Simulation summary

| crystal | case | method | remark | result |
|---|---|---|---|---|
| CH3CHOH coadsorbed with acac on Rh(111) (acac preadsorbed at 1.9 nm⁻²) | 1.57 nm² cell, acac: acetylacetonate | r2SCAN+rVV10//rev-vdW-DF2 | the same calculation in rev-vdW-DF2 missed its lab check on clean surfaces; the slab's lower magnetic state isn't used | formation energy (against CH4(g), H2O(g) and H2(g)) 1.45 eV |
| atomic H adsorbed on Al-terminated θ-CuAl2(001) precovered with 19.2 H per nm² | 1.46 nm² cell | optB88-vdW//rev-vdW-DF2 | the same calculation in rev-vdW-DF2 missed its lab check on clean surfaces | formation energy (against H2(g)) -0.16 eV; change in adsorption energy from the clean surface (positive if weaker) -0.02 eV |
| AlCpI adsorbed on Al-terminated Ni2Al3(10-11) | - | r2SCAN+rVV10//rev-vdW-DF2 | the same calculation in rev-vdW-DF2 missed its lab check | formation energy (against Al(s), CH4(g), HI(g) and H2(g)) 3.69 eV |
| O vacancy near the interface of amorphous SiO2 on monolayer MoS2 | site with bonds to 2 Si in the amorphous SiO2 layer, 5.5 Å from interface 2, E_F at the top of the monolayer MoS2 valence band, with respect to O2 molecules | HISS | one site in one model; not checked against measurements | formation energy (charge +1) 7.14 eV; formation energy (charge 0) 5.48 eV |
| O interstitial near where HfO2 meets the (0001) face of GaN | 0.3 Å into the GaN from interface 1, the Ga face, (0001), of GaN against HfO2, bonded to 1 Ga + 1 N at charge 0, bonded to 1 Ga + 2 Hf at charge -2, Fermi level at the VBM of GaN, against O2 molecules | HISS | one site in one model; the defect moves or rebonds away from this site; its depth differs with its charge; not checked against measurements | formation energy (charge -1) 2.87 eV; formation energy (charge -2) 3.71 eV |
| O vacancy in amorphous In2O3 (in cells of 150 atoms) | site-averaged, Fermi level at the conduction band minimum (n-type limit), ½O2 reference | HSE06 (relaxed in HSE06) | a learned potential made the glass; not checked against measurements | formation energy (charge +2) 1.33 eV |
| CH3C(O)2CHC(CH3)O adsorbed on the Ir(100) surface | - | RPBE//rev-vdW-DF2 | the same calculation in rev-vdW-DF2 missed its lab check | formation energy (against CH4(g), H2O(g) and H2(g)) 7.28 eV |
| CoCl on Al/Co-terminated CoAl(110) with 6.6 preadsorbed CH3 per nm² | cell cross-section 0.91 nm^2 | RPBE//rev-vdW-DF2 | the same calculation in rev-vdW-DF2 missed its lab check on clean surfaces | formation energy (against Co(s), HCl(g) and H2(g)) 0.80 eV |
| C_i near the interface of nitrided SiO2 with polar-face 4H-SiC | 0.6 Å into the amorphous SiO2 from interface 2, the C face, (000-1), of 4H-SiC against nitrided SiO2, bonded to 1 C + 3 Si at charge +2, bonded to 1 C + 2 Si at charge -4, Fermi level at the VBM of 4H-SiC, against graphite | HISS | one site in one model; includes a wider rearrangement of the stack; not checked against measurements | formation energy (charge 0) 2.30 eV |
| CoCl* on Co/Si-terminated CoSi(100) precovered with 15.4 H*/nm² | cell cross-section 1.17 nm^2 | optB88-vdW//rev-vdW-DF2 | the same calculation in rev-vdW-DF2 missed its lab check on clean surfaces; the program warned about an electronic state | formation energy (against Co(s), HCl(g) and H2(g)) -0.55 eV; change in adsorption energy from the clean surface (positive if weaker) 0.37 eV |
| near-interface O interstitial in the m-HfO2(001)/a-SiO2 stack | distance 5.5 Å into a-SiO2 from interface 1, bonding: 1 O (charge +2), 2 Si (charge -2), E_F = VBM of m-HfO2, referenced to O2 molecules | DFT-r2SCAN | one site in one model; includes a wider rearrangement of the stack; its depth differs with its charge; not checked against measurements | formation energy (charge -1) 3.44 eV |
| O atom in an interstitial position near the boundary between orthorhombic Hf0.5Zr0.5O2(100) and amorphous SiO2 | 1.2 Å into the amorphous SiO2 from interface 1, bonded to 1 O + 1 Si at charge +2, bonded to 1 Hf + 1 Si at charge -2, Fermi level at the VBM of orthorhombic Hf0.5Zr0.5O2, against O2 molecules | DFT-r2SCAN | one site in one model; not checked against measurements | formation energy (charge 0) 0.86 eV; formation energy (charge -1) 2.60 eV |